Within r²SCAN, CaTi2S4 (C2/m) is found to have an occupation n_3d per Ti atom of 2.7, a barycentre of the filled part of the Ti 3d band referenced to the Fermi energy of -2.86 eV, an occupation n_3p per S atom of 4.9 and a barycentre of the filled part of the S 3p band referenced to the Fermi energy of -3.78 eV.

LiFe2Cl6 (C2) was studied in r²SCAN+U+rVV10, where its occupation n_3d per Fe atom equals 6.0, its normalized first moment of the occupied Fe 3d projected density of states about the VBM equals -4.83 eV, its occupation n_3p per Cl atom equals 5.6 and its normalized first moment of the occupied Cl 3p projected density of states about the VBM equals -2.58 eV.

Within r²SCAN, rhombohedral B2NaO6RaY (R-3) is found to have an occupation n_4d per Y atom of 1.2, a normalized first moment of the occupied Y 4d projected density of states about the VBM of -3.26 eV, an occupation n_2p per B atom of 1.1, a normalized first moment of the occupied B 2p projected density of states about the VBM of -4.13 eV, an occupation n_2p per O atom of 5.0 and a normalized first moment of the occupied O 2p projected density of states about the VBM of -2.50 eV.

cubic CuMnNiZn (F-43m) was studied in r²SCAN, where its occupation n_3d per Mn atom equals 5.7, its barycentre of the filled part of the Mn 3d band referenced to the Fermi energy equals -2.98 eV, its occupation n_3d per Ni atom equals 9.0, its barycentre of the filled part of the Ni 3d band referenced to the Fermi energy equals -1.92 eV, its occupation n_3d per Cu atom equals 9.8 and its barycentre of the filled part of the Cu 3d band referenced to the Fermi energy equals -3.48 eV.

Within r²SCAN, tetragonal AuNb2Sn (P4/mmm) is found to have an occupation n_5p per Sn atom of 2.9 and a barycentre of the filled part of the Sn 5p band referenced to the Fermi energy of -4.04 eV.

Within r²SCAN, hexagonal Ga4Ge2Sc3 (P-62m) is found to have an occupation n_4s per Ge atom of 1.3, a barycentre of the filled part of the Ge 4s band referenced to the Fermi energy of -9.35 eV, an occupation n_4p per Ge atom of 3.1 and a barycentre of the filled part of the Ge 4p band referenced to the Fermi energy of -3.51 eV.

Within r²SCAN, cubic Ba2HoO6Re (Fm-3m) is found to have an occupation n_5p per Ba atom of 5.9, a barycentre of the filled part of the Ba 5p band referenced to the Fermi energy of -13.17 eV, an occupation n_5d per Ho atom of 1.4, a barycentre of the filled part of the Ho 5d band referenced to the Fermi energy of -4.77 eV, an occupation n_5d per Re atom of 4.3 and a barycentre of the filled part of the Re 5d band referenced to the Fermi energy of -4.99 eV.

Within r²SCAN, tetragonal BaIn2La2 (P4/mbm) is found to have an occupation n_5p per Ba atom of 5.9, a barycentre of the filled part of the Ba 5p band referenced to the Fermi energy of -14.55 eV, an occupation n_5d per La atom of 2.3, a barycentre of the filled part of the La 5d band referenced to the Fermi energy of -1.59 eV, an occupation n_4f per La atom of 0.2 and a barycentre of the filled part of the La 4f band referenced to the Fermi energy of -0.76 eV.

Within r²SCAN, NbMoNi6 (Pmm2) is found to have an occupation n_4d per Nb atom of 4.4, a barycentre of the filled part of the Nb 4d band referenced to the Fermi energy of -3.34 eV, an occupation n_4d per Mo atom of 5.4, a barycentre of the filled part of the Mo 4d band referenced to the Fermi energy of -3.31 eV, an occupation n_3d per Ni atom of 8.8 and a barycentre of the filled part of the Ni 3d band referenced to the Fermi energy of -2.28 eV.

hexagonal Au4Ge2Zr3 (P-62m) was studied in r²SCAN, where its occupation n_4d per Zr atom equals 3.1, its barycentre of the filled part of the Zr 4d band referenced to the Fermi energy equals -2.60 eV, its occupation n_5d per Au atom equals 9.6, its barycentre of the filled part of the Au 5d band referenced to the Fermi energy equals -5.43 eV, its occupation n_4s per Ge atom equals 1.4 and its barycentre of the filled part of the Ge 4s band referenced to the Fermi energy equals -9.81 eV.

Within r²SCAN, orthorhombic InLaNiRh (Pmma) is found to have an occupation n_5d per La atom of 2.2, a barycentre of the filled part of the La 5d band referenced to the Fermi energy of -2.54 eV, an occupation n_4f per La atom of 0.2, a barycentre of the filled part of the La 4f band referenced to the Fermi energy of -1.70 eV, an occupation n_3d per Ni atom of 8.8 and a barycentre of the filled part of the Ni 3d band referenced to the Fermi energy of -1.73 eV.

Within r²SCAN, tetragonal B2GaRu2 (I4/mmm) is found to have an occupation n_4d per Ru atom of 7.3, a barycentre of the filled part of the Ru 4d band referenced to the Fermi energy of -2.68 eV, an occupation n_4s per Ga atom of 1.0, a barycentre of the filled part of the Ga 4s band referenced to the Fermi energy of -7.18 eV, an occupation n_4p per Ga atom of 2.1 and a barycentre of the filled part of the Ga 4p band referenced to the Fermi energy of -3.64 eV.

Within r²SCAN+U, trigonal As2CrLaO8 (P-3m1) is found to have an occupation n_5d per La atom of 1.0, a normalized first moment of the occupied La 5d projected density of states about the VBM of -3.02 eV, an occupation n_4f per La atom of 0.2, a normalized first moment of the occupied La 4f projected density of states about the VBM of -2.14 eV, an occupation n_3d per Cr atom of 4.0 and a normalized first moment of the occupied Cr 3d projected density of states about the VBM of -2.10 eV.

triclinic Ba2CmMoO6 (P-1) was studied in r²SCAN+U, where its occupation n_5p per Ba atom equals 5.9, its normalized first moment of the occupied Ba 5p projected density of states about the VBM equals -12.58 eV, its Cm 6d PDOS per atom integrated over occupied states equals 1.3, its centre of the filled Cm 6d band with respect to the valence band maximum equals -4.04 eV, its Cm 5f PDOS per atom integrated over occupied states equals 7.1 and its centre of the filled Cm 5f band with respect to the valence band maximum equals -1.68 eV.

Within r²SCAN, trigonal AlMg2Sc3 (P-3m1) is found to have an occupation n_3d per Sc atom of 2.0, a barycentre of the filled part of the Sc 3d band referenced to the Fermi energy of -1.10 eV, an occupation n_3p per Al atom of 3.0 and a barycentre of the filled part of the Al 3p band referenced to the Fermi energy of -1.98 eV.

Within r²SCAN, Ti6GaAl5 (P2/m) is found to have an occupation n_3p per Al atom of 2.4 and a barycentre of the filled part of the Al 3p band referenced to the Fermi energy of -3.07 eV.